Within r2SCAN+rVV10, the reaction O(surface) + 2 HF(g) → 2 F(surface) + H2O(g) on bare tetragonal SrTiO3(001), SrO-ended, after 9.9 O per nm² were each replaced by 2 F (lateral cell area of 1.21 nm²) (remark: not checked against measurements; a rebuilt layer, which a real surface needn't reach) is found to have a mean reaction energy (from zero up to this coverage) of -2.31 eV and a mean reaction energy (from 7.4 per nm² up to this coverage) of -1.82 eV.
Within RPBE//r2SCAN+rVV10, the reaction 1/2 Br2(g) → Br(surface) on clean Nb(110) surface after uptake of 3.3 Br atoms/nm² (lateral cell area of 0.92 nm²) (remark: r2SCAN+rVV10 missed its lab check) is found to have a mean reaction energy (from zero up to this coverage) of -2.76 eV and a mean reaction energy (from 1.1 per nm² up to this coverage) of -2.77 eV.
Within rev-vdW-DF2//r2SCAN+rVV10, the reaction OH(surface) + HBr(g) → Br(surface) + H2O(g) on hydroxylated monoclinic HfO2(001) surface bearing 7.6 bridging OH/nm², after 3.8 OH/nm² were substituted by Br (lateral cell area of 1.05 nm²) (remark: not checked against measurements) is found to have a mean reaction energy (from 1.9 per nm² up to this coverage) of 0.03 eV.
Within HSE06//r2SCAN+rVV10, the reaction HF(g) → HF(surface, split or whole) on initially clean monoclinic WO3(001) with 1.8 HF per nm² adsorbed (lateral cell area of 1.08 nm²) (remark: not checked against measurements) is found to have a mean reaction energy (from zero up to this coverage) of -0.62 eV and a mean reaction energy (from 0.9 per nm² up to this coverage) of -0.76 eV.
The reaction Cl(g) → Cl(surface) on clean Rh(100) surface after uptake of 10.5 Cl atoms/nm² (lateral cell area of 1.15 nm²) was studied in RPBE//r2SCAN+rVV10 (remark: r2SCAN+rVV10 missed its lab check; r2SCAN+rVV10's magnetism here may be an artefact), where its mean reaction energy (from zero up to this coverage) equals -2.43 eV.
Within r2SCAN+rVV10, the reaction 1/2 I2(g) → I(surface) on clean Ru(0001) surface after uptake of 11.9 I atoms/nm² (lateral cell area of 0.76 nm²) (remark: this method missed its lab check; a rebuilt layer, which a real surface needn't reach) is found to have a mean reaction energy (from zero up to this coverage) of -1.27 eV and a mean reaction energy (from 7.9 per nm² up to this coverage) of -0.10 eV.
Within RPBE//r2SCAN+rVV10, the reaction I(g) → I(surface) on I-covered TiN(100) at a coverage of 1.4 I atoms/nm², starting from the clean surface (lateral cell area of 0.71 nm²) (remark: not checked against measurements) is found to have a mean reaction energy (from zero up to this coverage) of -2.48 eV.
Within r2SCAN+rVV10, the reaction N(surface) + H2O(g) + 1/2 H2(g) → O(surface) + NH3(g) on initially bare ZrN(100), after replacing 9.5 N per nm² by O (0.84 nm² cell) (remark: not checked against measurements) is found to have a mean reaction energy (from zero up to this coverage) of -0.10 eV and a mean reaction energy (from 7.2 per nm² up to this coverage) of 0.01 eV.